Simulation summary

HSE06 on r2SCAN geometries predicts that an In atom (bonded to 5 O; 2.58 Å from the defect) at interstitial H (charge +1; as a hydroxyl; nearest metals In at 2.6 Å, In at 2.8 Å, In at 2.9 Å, In at 2.9 Å and In at 3.1 Å) in amorphous In-Zn oxide (In:Zn = 5:1) (remark: such values missed their lab check, which had only other elements; a learned potential made the glass) has a ¹¹⁵In quadrupolar coupling constant C_Q of 379 MHz.
r²SCAN predicts that an In atom (bonded to 5 O; 2.94 Å from the defect) at an O vacancy (charge 0; the missing O was bonded to 4 In; nearest metals In at 1.8 Å, In at 1.9 Å, In at 2.2 Å, In at 2.9 Å and In at 3.5 Å) in amorphous In2O3 (remark: such values missed their lab check, which had only other elements; a learned potential made the glass; it may ionize in a larger cell) has a ¹¹⁵In quadrupolar coupling constant C_Q of -393 MHz and a quadrupolar asymmetry parameter ηQ of 0.47.
HSE06 on r2SCAN geometries predicts that an In atom (neighbours O at 2.11, 2.12, 2.14, 2.17, 2.21 and 2.57 Å; nearest metal In at 3.22 Å; 2.6 Å from the defect) at interstitial H (charge +1; as a hydroxyl; nearest metals Ga at 2.4 Å, In at 2.6 Å, In at 2.7 Å, In at 2.8 Å and In at 3.1 Å) in amorphous indium gallium oxide with an atomic In:Ga ratio of 3:1 (remark: such values missed their lab check, which had only other elements; a learned potential made the glass) has a ¹¹⁵In quadrupolar coupling constant C_Q of -151 MHz and a quadrupolar asymmetry parameter ηQ of 0.41.
r2SCAN with semicore states gives an In atom (bonded to 5 O at 2.07 to 2.31 Å) in amorphous mixed oxide of indium, gallium and zinc in the atomic proportions 10:1:1 (quenched, defect-free, sample ID 7) (remark: such values missed their lab check, which had only other elements; a learned potential made the glass) a ¹¹⁵In quadrupolar coupling constant C_Q of -189 MHz.
LAK on r2SCAN geometries gives an In atom (bonded to 5 O; 3.30 Å from the defect) at an O vacancy holding two H (charge 0; as two H on metals; the missing O was bonded to 3 Ga; nearest metals Ga at 1.6 Å, Ga at 2.1 Å, Ga at 2.4 Å, In at 3.3 Å and Ga at 3.4 Å) in amorphous In-Ga oxide (In:Ga = 1:1) (remark: such values missed their lab check, which had only other elements; a learned potential made the glass; includes a lasting rearrangement of the glass) a ¹¹⁵In quadrupolar coupling constant C_Q of -169 MHz.
LAK on r2SCAN geometries gives an In atom (bonded to 5 O; 3.11 Å from the defect) at an O vacancy (charge +2; the missing O was bonded to 2 In and 1 Ga; nearest metals Ga at 2.1 Å, In at 2.2 Å, In at 2.3 Å, In at 3.1 Å and Zn at 3.4 Å) in amorphous mixed oxide of indium, gallium and zinc in the atomic proportions 3:1:1 (remark: such values missed their lab check, which had only other elements; a learned potential made the glass) a ¹¹⁵In quadrupolar coupling constant C_Q of -126 MHz.
HSE06 on r2SCAN geometries gives an In atom (with a share of the trapped electrons; neighbours O at 2.11, 2.16, 2.23 and 2.54 Å; nearest metal In at 2.87 Å; 1.7 Å from the defect) at an O vacancy (charge 0; the missing O was bonded to 3 In; nearest metals In at 1.7 Å, In at 2.1 Å, In at 3.4 Å, In at 3.6 Å and In at 3.8 Å) in amorphous indium zinc oxide with an atomic In:Zn ratio of 2:1 (remark: such values missed their lab check, which had only other elements; a learned potential made the glass; it may ionize in a larger cell) a ¹¹⁵In quadrupolar coupling constant C_Q of -254 MHz and a quadrupolar asymmetry parameter ηQ of 0.35.
r²SCAN predicts that an In atom (bonded to 5 O; 2.76 Å from the defect) at an O vacancy holding two H (charge +2; as one H on metal and a hydroxyl; the missing O was bonded to 3 In and 1 Zn; nearest metals Zn at 1.8 Å, In at 2.2 Å, In at 2.3 Å, In at 2.8 Å and In at 3.0 Å) in amorphous indium zinc oxide with an atomic In:Zn ratio of 1:1 (remark: such values missed their lab check, which had only other elements; a learned potential made the glass) has a ¹¹⁵In quadrupolar coupling constant C_Q of 209 MHz and a quadrupolar asymmetry parameter ηQ of 0.39.
r2SCAN with semicore states gives an In atom (bonded to 5 O at 2.05 to 2.18 Å) in amorphous In-Ga-Zn oxide (In:Ga:Zn = 3:2:1) (defect-free, quenched sample 6) (remark: such values missed their lab check, which had only other elements; a learned potential made the glass) a ¹¹⁵In quadrupolar coupling constant C_Q of 162 MHz.
HSE06 on r2SCAN geometries gives an In atom (bonded to 6 O; 3.84 Å from the defect) at an O vacancy with one H 2.5 Å away (charge +1; as H on metal; the missing O was bonded to 3 Ga; the metals nearest to the vacant site are Ga at 1.8 Å, Ga at 2.2 Å, Ga at 2.3 Å, Zn at 2.8 Å and Ga at 3.1 Å) in amorphous mixed oxide of indium, gallium and zinc in the atomic proportions 1:4:1 (remark: such values missed their lab check, which had only other elements; a learned potential made the glass) a ¹¹⁵In quadrupolar coupling constant C_Q of -132 MHz.
r²SCAN predicts that an In atom (bonded to 6 O; 3.82 Å from the defect) at interstitial H (charge -1; as H on metal; nearest metals Zn at 1.6 Å, In at 2.0 Å, In at 3.3 Å, In at 3.3 Å and Zn at 3.4 Å) in amorphous In-Ga-Zn oxide (In:Ga:Zn = 5:1:6) (remark: such values missed their lab check, which had only other elements; a learned potential made the glass; usually not the lowest form at this charge) has a ¹¹⁵In quadrupolar coupling constant C_Q of 174 MHz and a quadrupolar asymmetry parameter ηQ of 0.34.
HSE06 on r2SCAN geometries predicts that an In atom (bonded to 5 O; 2.73 Å from the defect) at an O vacancy with one H 2.7 Å away (charge -1; as H on metal; the missing O was bonded to 1 In and 3 Zn; the metals nearest to the vacant site are In at 1.4 Å, Zn at 2.2 Å, Zn at 2.4 Å, Zn at 3.0 Å and In at 3.2 Å) in amorphous form of InGaZnO4 (remark: such values missed their lab check, which had only other elements; a learned potential made the glass; metals trap two of the electrons, and in HSE06 such forms are almost never as stable as charge +1; includes a lasting rearrangement of the glass) has a ¹¹⁵In quadrupolar coupling constant C_Q of 286 MHz.
LAK on r2SCAN geometries gives an In atom (neighbours O at 2.06, 2.08, 2.08, 2.13 and 2.26 Å; nearest metal In at 3.10 Å; 2.07 Å from the defect) at an O vacancy (charge +2; the missing O was bonded to 2 In and 2 Ga; nearest metals In at 2.1 Å, Ga at 2.2 Å, In at 2.2 Å, Ga at 2.5 Å and Ga at 3.7 Å) in amorphous indium gallium oxide with an atomic In:Ga ratio of 2:1 (remark: such values missed their lab check, which had only other elements; a learned potential made the glass) a ¹¹⁵In quadrupolar coupling constant C_Q of -156 MHz and a quadrupolar asymmetry parameter ηQ of 0.85.
HSE06 on r2SCAN geometries predicts that an In atom (bonded to 5 O; 2.54 Å from the defect) at an O vacancy holding two H (charge +2; as one H on metal and a hydroxyl; the missing O was bonded to 1 In and 3 Zn; nearest metals Zn at 1.9 Å, Zn at 2.0 Å, In at 2.2 Å, Zn at 2.2 Å and Zn at 2.8 Å) in amorphous indium zinc oxide with an atomic In:Zn ratio of 1:2 (remark: such values missed their lab check, which had only other elements; a learned potential made the glass) has a ¹¹⁵In quadrupolar coupling constant C_Q of 221 MHz.
LAK on r2SCAN geometries predicts that an In atom (bonded to 5 O; 3.68 Å from the defect) at an O vacancy holding one H (charge +1; as H on metal; the missing O was bonded to 1 In and 3 Zn; nearest metals Zn at 1.7 Å, Zn at 2.2 Å, In at 2.2 Å, Zn at 2.5 Å and Zn at 3.2 Å) in amorphous indium zinc oxide with an atomic In:Zn ratio of 1:3 (remark: such values missed their lab check, which had only other elements; a learned potential made the glass) has a ¹¹⁵In quadrupolar coupling constant C_Q of 270 MHz.
LAK on r2SCAN geometries predicts that an In atom (bonded to 5 O; to 6 O without the defect; 2.63 Å from the defect) at an O vacancy holding one H (charge +1; as H on metal; the missing O was bonded to 3 In; nearest metals In at 2.1 Å, In at 2.2 Å, In at 2.6 Å, Ga at 2.7 Å and Ga at 3.2 Å) in amorphous mixed oxide of indium, gallium and zinc in the atomic proportions 2:1:3 (remark: such values missed their lab check, which had only other elements; a learned potential made the glass) has a ¹¹⁵In quadrupolar coupling constant C_Q of 265 MHz.
LAK on r2SCAN geometries predicts that an In atom (bonded to 5 O; to 6 O without the defect; 2.52 Å from the defect) at an O vacancy (charge +2; the missing O was bonded to 2 In and 1 Ga; nearest metals In at 2.5 Å, Ga at 2.6 Å, In at 2.6 Å, In at 3.2 Å and In at 3.5 Å) in amorphous mixed oxide of indium, gallium and zinc in the atomic proportions 4:1:1 (remark: such values missed their lab check, which had only other elements; a learned potential made the glass) has a ¹¹⁵In quadrupolar coupling constant C_Q of 326 MHz.
HSE06 on r2SCAN geometries gives an In atom (bonded to 4 O; 3.80 Å from the defect) at an O vacancy with one H 2.1 Å away (charge -1; as H on metal; the missing O was bonded to 3 In; the metals nearest to the vacant site are In at 1.8 Å, In at 2.1 Å, In at 2.5 Å, In at 3.7 Å and In at 3.7 Å) in amorphous mixed oxide of indium, gallium and zinc in the atomic proportions 3:1:2 (remark: such values missed their lab check, which had only other elements; a learned potential made the glass; the structure isn't a minimum in HSE06; it may ionize in a larger cell; metals trap two of the electrons, and in HSE06 such forms are almost never as stable as charge +1) a ¹¹⁵In quadrupolar coupling constant C_Q of 240 MHz.
HSE06 on r2SCAN geometries gives an In atom (with a share of the trapped electrons; neighbours O at 2.08, 2.12, 2.17 and 2.59 Å; nearest metal In at 3.03 Å; 1.7 Å from the defect) at an O vacancy (charge 0; the missing O was bonded to 2 In, 1 Ga and 1 Zn; nearest metals In at 1.7 Å, In at 1.9 Å, Zn at 2.6 Å, Ga at 3.2 Å and Ga at 3.3 Å) in amorphous mixed oxide of indium, gallium and zinc in the atomic proportions 5:1:3 (remark: such values missed their lab check, which had only other elements; a learned potential made the glass) a ¹¹⁵In quadrupolar coupling constant C_Q of 162 MHz and a quadrupolar asymmetry parameter ηQ of 0.22.
LAK on r2SCAN geometries gives an In atom (bonded to 5 O at 2.05 to 2.54 Å) in amorphous mixed oxide of indium, gallium and zinc in the atomic proportions 1:2:1 (quenched, defect-free, sample ID 7) (remark: such values missed their lab check, which had only other elements; a learned potential made the glass) a ¹¹⁵In quadrupolar coupling constant C_Q of -329 MHz.
r²SCAN gives an In atom (bonded to 5 O; to 6 O without the defect; 2.50 Å from the defect) at an O vacancy with one H 3.0 Å away (charge -1; as H on metal; the missing O was bonded to 2 Ga and 1 Zn; the metals nearest to the vacant site are Zn at 1.8 Å, In at 2.0 Å, In at 2.5 Å, Ga at 3.3 Å and Ga at 3.5 Å) in amorphous In-Ga-Zn oxide (In:Ga:Zn = 2:3:1) (remark: such values missed their lab check, which had only other elements; a learned potential made the glass; metals trap two of the electrons, and in HSE06 such forms are almost never as stable as charge +1; includes a lasting rearrangement of the glass) a ¹¹⁵In quadrupolar coupling constant C_Q of 205 MHz and a quadrupolar asymmetry parameter ηQ of 0.40.
LAK on r2SCAN geometries gives an In atom (bonded to 6 O at 2.15 to 2.35 Å) in amorphous mixed oxide of indium, gallium and zinc in the atomic proportions 2:1:1 (quenched, defect-free, sample ID 8) (remark: such values missed their lab check, which had only other elements; a learned potential made the glass) a ¹¹⁵In quadrupolar coupling constant C_Q of -132 MHz.
r²SCAN gives an In atom (bonded to 6 O; 3.93 Å from the defect) at an O vacancy (charge 0; the missing O was bonded to 2 In and 1 Ga; nearest metals In at 1.6 Å, Ga at 1.8 Å, In at 2.7 Å, Ga at 3.0 Å and Ga at 3.3 Å) in amorphous indium gallium oxide with an atomic In:Ga ratio of 1:2 (remark: such values missed their lab check, which had only other elements; a learned potential made the glass) a ¹¹⁵In quadrupolar coupling constant C_Q of -179 MHz and a quadrupolar asymmetry parameter ηQ of 0.74.